DFT results

With SCAN, we obtain for NaCl-type CdTe a DOS near E$_F$ (about ±0.2 eV) of 0.438 states/eV per atom and an average Fermi velocity of 5.353 10⁵ m/s.
With PBEsol, we obtain for Mg$_4$PdHg$_2$ [R$\bar{3}$m] a DOS near E$_F$ (about ±0.2 eV) of 0.306 states/eV per atom.
With LDA, we obtain for Rh$_2$Al$_2$Si [P$\bar{3}$m1] (lattice parameters set to Co$_2$Al$_2$Si values) a DOS near E$_F$ (about ±0.2 eV) of 0.338 states/eV per atom.
Calculations on Y$_3$Ni$_4$Zn$_2$ [C2/m] (lattice parameters set to Sc$_3$Ni$_4$Zn$_2$ values) with HSE06 yield a DOS near E$_F$ (about ±0.2 eV) of 0.390 states/eV per atom.
With LDA, we obtain for Ta$_8$V [I4/mmm] a DOS near E$_F$ (about ±0.2 eV) of 1.372 states/eV per atom.
With WC, we obtain for CsCl-type RhIn ((001) biaxial strain, ε$_∥$ = +3%, ε$_⊥$ = 0) a DOS near E$_F$ (about ±0.2 eV) of 0.575 states/eV per atom, an average Fermi velocity of 3.949 10⁵ m/s, an E$_{strain}$ of 28.84 meV atom⁻¹ and a half-trace of the in-plane stress tensor (compression negative) of 8.907 GPa.
Calculations on HfZrB$_4$ [P6/mmm] ((10$\bar{1}$0) plane strained biaxially by -2%) with HISS yield a DOS near E$_F$ (about ±0.2 eV) of 0.084 states/eV per atom, an E$_{strain}$ of 17.71 meV atom⁻¹ and a half-trace of the in-plane stress tensor (compression negative) of -14.77 GPa.
With optPBE-vdW, we obtain for Ba2Al7Sn [P-4m2] a DOS near E$_F$ (about ±0.2 eV) of 0.269 states/eV per atom.